At the r2SCAN level, Ba₂TiNbO₆ (space group P4/mmm, No. 123) shows a density of states within about 0.4 eV of the Fermi energy of 0.225 states/eV per atom.

At the vdW-DF-C09 level, neutral Ge_Si (site 1 of 4) in SnSi₄C₃Ge₂ (space group P3m1, No. 156) (30-atom cell) shows a density of states within about 0.4 eV of the Fermi energy of 0.165 states/eV per atom.

At the BLYP level, HfZrTiN₃ (space group Imm2, No. 44) shows a density of states within about 0.4 eV of the Fermi energy of 0.409 states/eV per atom.

According to PW91, Ga substituting for Li (site 2 of 2) in Li4BaNaSi2 (space group Pmm2) (6.25% Ga) (remark: doubtful) has a density of states within about 0.4 eV of the Fermi energy of 0.279 states/eV per atom.

According to PBE, neutral V_Mg (10-fold site) in Sr₃Mg₃N₄ (space group P2/m, No. 10) (30-atom cell) (remark: doubtful) has a density of states within about 0.4 eV of the Fermi energy of 0.343 states/eV per atom.

At the BLYP level, Ga_Ni (next to 6 Cu and 6 Ni) in CoNi₂Cu₃ (space group P3m1, No. 156) (25% Ga) (remark: doubtful) shows a density of states within about 0.4 eV of the Fermi energy of 0.766 states/eV per atom, a spin polarization P close to the Fermi level of -6.20 %, a total spin moment per cell of 0.253 μ_B and a largest atomic spin magnetic moment of 1.690 μ_B.

According to PBEsol, a neutral Sb vacancy in Mg4AlSb (space group R-3m) (24-atom cell) (remark: doubtful) has a density of states within about 0.4 eV of the Fermi energy of 0.332 states/eV per atom.

At the TPSS level, neutral V_Ge (site 5 of 7) in Ge₇C (space group P3̄m1, No. 164) (48-atom cell) shows a density of states within about 0.4 eV of the Fermi energy of 0.172 states/eV per atom.

According to LAK, Br_S in stannite-type copper manganese tin sulfide (25% Br) has a density of states within about 0.4 eV of the Fermi energy of 0.154 states/eV per atom, a spin polarization P close to the Fermi level of 30.65 %, a total spin moment per cell of 4.026 μ_B and a largest atomic spin magnetic moment of 4.357 μ_B.

According to vdW-DF-C09, W2Mo2SeTe7 (space group Pm) has a density of states within about 0.4 eV of the Fermi energy of 0.307 states/eV per atom.

At the LDA level, Li₄Fe₄PAs₃ (space group Amm2, No. 38) shows a density of states within about 0.4 eV of the Fermi energy of 0.572 states/eV per atom.

At the r2SCAN level, neutral Ge_Pb in PbGe (space group F4̄3m, No. 216) (32-atom cell) shows a density of states within about 0.4 eV of the Fermi energy of 0.172 states/eV per atom.

According to PBE+D3(BJ), hcp strontium (space group P6₃/mmc, No. 194) has a density of states within about 0.4 eV of the Fermi energy of 1.416 states/eV per atom.

At the PBEsol level, neutral Ni_S in NiCo₂S₄ (nickel cobalt sulfide) (space group I4₁/amd, No. 141) (28-atom cell) shows a density of states within about 0.4 eV of the Fermi energy of 0.683 states/eV per atom and a spin polarization P close to the Fermi level of -6.83 %.

According to r2SCAN, SnSi3CGe3 (space group R3m) has a density of states within about 0.4 eV of the Fermi energy of 0.037 states/eV per atom.

At the PBEsol level, neutral Ru_Hf in SrHfRu₂Si₂ (space group P4mm, No. 99) (24-atom cell) shows a density of states within about 0.4 eV of the Fermi energy of 0.650 states/eV per atom.

At the optB88-vdW level, In substituting for Al (next to 9 Al and 5 Ru) in Ru2Al3 (space group I4/mmm) (1 in 27) shows a density of states within about 0.4 eV of the Fermi energy of 0.323 states/eV per atom.

According to r²SCAN+SOC, ThB12 (space group Fm-3m) has a density of states within about 0.4 eV of the Fermi energy of 0.122 states/eV per atom.

According to PBE, Hf substituting for Zr in Zr4Co7Ge6 (space group Im-3m) (12.5% Hf) has a density of states within about 0.4 eV of the Fermi energy of 0.526 states/eV per atom.

At the PBEsol level, Sb_Si (site 2 of 2) in CoNiSi₂ (space group Pmn2₁, No. 31) (under -1.5% of biaxial strain in the (100) plane (on the ordered crystal's own axes), 12.5% Sb) shows a density of states within about 0.4 eV of the Fermi energy of 0.324 states/eV per atom.

At the PBE level, Fe2AlB2 (space group Cmmm) (remark: doubtful: the average over energy may be far from the value at the Fermi level itself, and can even change the other way) shows a density of states within about 0.4 eV of the Fermi energy of 0.421 states/eV per atom.

According to optB88-vdW, La_Ba in BaAlSi (space group P6̄m2, No. 187) (1 in 8) has a density of states within about 0.4 eV of the Fermi energy of 0.483 states/eV per atom.

At the r2SCAN level, Sb_Te (site 3 of 4) in beta-molybdenum ditelluride (1 in 16) shows a density of states within about 0.4 eV of the Fermi energy of 0.315 states/eV per atom.

According to PBEsol, a neutral Al vacancy (site 1 of 2) in C14 ZrAl2 (space group P63/mmc) (36-atom cell) has a density of states within about 0.4 eV of the Fermi energy of 0.527 states/eV per atom.

At the LDA level, Al substituting for Fe in Pt3Fe (space group P4/mmm) (1 in 8) shows a density of states within about 0.4 eV of the Fermi energy of 0.955 states/eV per atom, a spin polarization P close to the Fermi level of -2.85 %, a total spin moment per cell of 4.133 μ_B and a largest atomic spin magnetic moment of 3.079 μ_B.

At the PBEsol level, WMoSi₄ (space group C2/m, No. 12) shows a density of states within about 0.4 eV of the Fermi energy of 0.123 states/eV per atom, a Voigt–Reuss–Hill shear modulus of 195.2 GPa and a polycrystalline Young's modulus (Hill) of 454.8 GPa.

According to r2SCAN, WB4 (space group Immm) has a density of states within about 0.4 eV of the Fermi energy of 0.098 states/eV per atom.

According to PBE, neutral Sn_In in PdInSn (space group P3m1, No. 156) (27-atom cell) has a density of states within about 0.4 eV of the Fermi energy of 0.397 states/eV per atom.

According to PBE, SrNbRu2Si2 (space group P4mm) has a density of states within about 0.4 eV of the Fermi energy of 0.775 states/eV per atom.

According to revTPSS, corundum-type titanium(III) oxide (space group R3̄c, No. 167) (remark: doubtful) has a density of states within about 0.4 eV of the Fermi energy of 0.432 states/eV per atom.

According to r2SCAN, neutral V_Tl (next to 2 In, 6 Tl and 4 Y) in Y₂Tl₅In (space group I4/mmm, No. 139) (32-atom cell) has a density of states within about 0.4 eV of the Fermi energy of 0.477 states/eV per atom.

According to PBEsol, Ga_Fe (site 2 of 2) in Fe₃Ni₄ (space group R3̄m, No. 166) (16.7% Ga) has a density of states within about 0.4 eV of the Fermi energy of 1.054 states/eV per atom, a spin polarization P close to the Fermi level of -37.77 %, a total spin moment per cell of 16.58 μ_B and a largest atomic spin magnetic moment of 2.451 μ_B.